Calculated properties

Mo₅Nb₆Rh (C2/m), neutral Rh on the Mo site (site 2 of 3), 24-atom cell, from the pure elements by r2SCAN+SOC (remark: doubtful: it includes the strain energy of another functional's geometry) → formation energy E_f -0.62 eV